* Ru(0001) with 0.25 ML of O in hcp hollows, (2×2), band of the C-H stretch of CH3 bonded to N (the 3rd highest in wavenumber of 3 such; one mode per cell) at the reacting site after the step Ti(NMe2)4 → Ti(NMe2)3* + NMe2*, in-plane cell area of 1.0 nm²: rev-vdW-DF2 (remark: not checked against measurements; the product may have lower forms) infrared intensity (per cell, field normal to the surface) 35 km/mol
* a-InZnO (In:Zn = 1:2), O atom (neighbours Zn at 1.97 Å (which has 4 O), Zn at 1.97 Å (5 O), In at 2.16 Å (5 O), In at 2.21 Å (5 O); 3.61 Å from the defect) at an O vacancy (charge +2; the missing O was bonded to 2 In and 2 Zn; nearest metals Zn at 2.1 Å, Zn at 2.3 Å, In at 2.4 Å, In at 2.4 Å and Zn at 2.8 Å): r2SCAN with half a core hole (remark: such values missed their lab check; a learned potential made the glass; includes a lasting rearrangement of the glass) shift of the onset of the O K-edge absorption (relative to the same atom without the defect) -0.05 eV, shift of the centroid of the O K-edge absorption (relative to the same atom without the defect) 0.15 eV
* InN(000-1):H, reaction GaCH3(g) + H* → GaH(CH3)* (insertion in a surface bond) at a surface N atom, H-covered to 0.75 monolayer, 1.30 nm² periodic surface cell: transition-state theory on r2SCAN+rVV10 (remark: not checked against measurements) log10 of the rate constant of crossing the barrier in s⁻¹ (from the adsorbed state, 400 °C) 4.9, log10 of the rate constant of crossing the barrier in s⁻¹ (from the adsorbed state, 550 °C) 6.5, log10 of the rate constant of crossing the barrier in s⁻¹ (from the adsorbed state, 700 °C) 7.5
* AlN, (N_i–N_i) defect complex, charge +1, spin 1/2, about C1 symmetry, nucleus: Al with 4 N at 1.87 to 1.88 Å, 2.66 Å from the atom with the most spin: HSE06 (remark: the isotropic part lacks core polarization) isotropic ²⁷Al hyperfine coupling a 15.5 MHz, axial ²⁷Al hyperfine coupling b (A∥ = a + 2b) 1.82 MHz
* TiO2(001) (anatase, hydroxylated, terminal OH at 4.7 nm⁻²), C atom (in C4H12NSi; bonded to 2 H, N and C; one of 2 alike) of the adsorbed product of the step O-H* + SiH2(NEt2)2 → O-SiH2(NEt2)* + HNEt2, adsorbate coverage of 0.78 per nm²: r2SCAN on r2SCAN+rVV10 geometries (remark: the real surface's full reconstruction is left out; the product may have lower forms) Bader charge of C (ground state) 0.43 e, Bader charge of C (with the core hole, counting its charge) -0.72 e, adsorbate's gain of Bader electrons with the core hole (which overstates the charge transfer) 0.08
* ZnO, (Al_Zn–Cu_Zn) defect complex, charge +1, spin 1/2, about Cs symmetry, nucleus: Zn with 4 O at 1.96 to 1.97 Å, 3.28 Å from the atom with the most spin, mean of 2 alike: r2SCAN on HSE06 geometries (remark: the isotropic part lacks core polarization) isotropic ⁶⁷Zn hyperfine coupling a -2.14 MHz, axial ⁶⁷Zn hyperfine coupling b (A∥ = a + 2b) 0.28 MHz
* monoclinic HfO2, (Lu_Hf–S_O) defect complex, q = +3, 3-fold coordinated O site, host O–Hf bond lengths 2.04–2.14 Å: r2SCAN (remark: such values missed their lab check, which had only other elements) initial-state Hf 4f binding-energy shift from the perfect crystal (one atom 2.8 Å from the defect's centre, the lower in value of 2 sorts there) 0.50 eV, initial-state Hf 4f binding-energy shift from the perfect crystal (one atom 2.8 Å from the defect's centre, the higher in value of 2 sorts there) 0.57 eV, initial-state Hf 4f binding-energy shift from the perfect crystal (one atom 3.5 Å from the defect's centre) 0.68 eV, initial-state Hf 4f binding-energy shift from the perfect crystal (one atom 4.7 Å from the defect's centre) 0.88 eV
* the reaction Al(CH3)2Cl* → Al(CH3)Cl* + CH3* on Al/Sc-terminated Al3Sc(111) precovered with 2.5 Me-amd per nm², 2.03 nm² cell, Me-amd: N,N'-dimethylacetamidinate: optB88-vdW//rev-vdW-DF2 (remark: the same calculation in rev-vdW-DF2 missed its lab check on clean surfaces' barriers; the layer rearranges into a higher form than its reference, and a lower one may exist; it binds differently on the clean surface; the clean surface's cell may differ in width) energy of the transition state less that on the clean surface, both relative to the gas 0.39 eV
* an O vacancy with added 2 H near the interface of orthorhombic Hf0.5Zr0.5O2(100) on amorphous Al2O3, 0.7 Å into the amorphous Al2O3 from interface 1: r2SCAN (remark: one site in one model; a lower structure may be missing; not checked against measurements) binding energy (positive if bound) relative to 2 free H atoms (charge +2 before and after) 4.69 eV, binding energy (positive if bound) relative to 2 free H atoms (Fermi level at mid-gap of orthorhombic Hf0.5Zr0.5O2) 4.69 eV
* c-BAs, (C_As–H_i) defect complex, charge 0, C3v symmetry, local vibrational mode: the 6th highest of 9, mostly of atoms other than the defect's H and C, in a phonon gap: r2SCAN (remark: its lab check passed, but had no case like this) harmonic wavenumber 555 cm-1
* corundum (Al2O3), (Ga_Al–H_i) defect complex, total magnetic moment 1 μB for q = 0 and 0 μB for q = -1: HISS + one-dimensional multiphonon theory with HSE06 coupling (remark: one charge is never the lowest (negative U); other routes probably dominate; such values missed their lab check badly, and real capture can be far faster) direct multiphonon capture cross-section at 300 K (hole capture at charge -1) 1.1e-23 cm²
* Hf2Si in I4/mcm, Si_i defect, lowest-energy non-dumbbell interstitial found, in an open site: PBEsol + dilute-defect thermodynamics with r2SCAN vibrations (remark: not checked against measurements) log10 of the equilibrium concentration per lattice site at 400 °C (stoichiometric crystal) -31.9, log10 of the equilibrium concentration per lattice site at 400 °C (0.2 at.% excess Hf) -45.7, log10 of the equilibrium concentration per lattice site at 400 °C (0.2 at.% excess Si) -21.3
* hydrogen-terminated Si(001)-2×1 surface with an in-plane strain of +1.5%, neutral Sb atom on Si's site, in-plane supercell area of 2.44 nm²: HSE06-D3(BJ)//r2SCAN+rVV10 (remark: r2SCAN+rVV10 missed its lab check; a state is metallic, and so sensitive to the k-mesh; its electronic state is in doubt) segregation energy from the ninth atomic layer to the top atomic layer (negative if favourable) 0.34 eV, segregation energy from the ninth atomic layer to the second atomic layer (negative if favourable) -0.06 eV, segregation energy from the ninth atomic layer to the third atomic layer (between the dimer rows) (negative if favourable) -0.10 eV, segregation energy from the ninth atomic layer to the third atomic layer (under a dimer row) (negative if favourable) 0.07 eV, segregation energy from the ninth atomic layer to the fourth atomic layer (between the dimer rows) (negative if favourable) -0.11 eV, segregation energy from the ninth atomic layer to the fourth atomic layer (under a dimer row) (negative if favourable) 0.09 eV
* diffusion of the pair of substitutional Al and a vacancy on Ta sites along the (10-11) twin boundary in WC-type TaN: PBEsol (remark: not checked against measurements; not relaxed in its magnetic state) migration barrier in the easiest direction minus the bulk's -0.63 eV, migration barrier in the easiest direction minus the bulk's, plus the segregation energy -2.37 eV
* bare WC(0001), ending in W, ordered monolayer of the phosphonic acid C10H6F17O3P (R-PO(OH)2 → RPO3H* + ½ H2, R = 1H,1H,2H,2H-perfluorodecyl), 2.28 molecules per nm², 1 per cell: r2SCAN+rVV10 on rev-vdW-DF2 geometries (remark: this kind of calculation missed its lab check; such changes were mostly too negative) change in work function on coating -1.86 eV
* H3O⁺-assisted Si–O bond scission by HF in the titanium silicate cluster Si(OH)3-OTi(OH)3 in water, associative reaction path, 1 M etchant as a preformed complex, 3 added explicit waters: ωB97M-V/C-PCM//B3LYP-D4 (remark: this method missed its lab check; the metal has fewer neighbors than in many solids, so may react far more easily than its film; the metal may hold too few waters; forms with a further bridge, which can be much lower, were left out) Gibbs energy barrier at 25 °C (largest rise from the reactants or any minimum reached first) 25.9 kJ/mol, log10 of the Eyring rate per bond in s⁻¹ (25 °C, 1 mol/L of preassociated etchant) 8.3